Calculated properties

α-In2Se3-type single layer of AlGaSSe2 whose five atomic planes run Se, Al, S, Ga, Se from the bottom up, energy zero: polar form, fourfold metal down, structure: AbCaB, sixfold metals, middle anion centred, lattice relaxed for this structure | GGA-PBEsol (remark: not checked against measurements) | E − E_polar: 136.87 meV per 5-atom cell
α-In2Se3-type monolayer Ga2Se2Te (Se-Ga-Se-Ga-Te, bottom to top), switched polar state on its own relaxed lattice, vs. the polar state with its 4-fold metal below | GGA-PBEsol (remark: not checked against measurements; rough, as the gap is nearly or fully closed; the gap closes away from the polar form, so it's sensitive to the k-mesh) | E − E_polar: 27.40 meV per 5-atom cell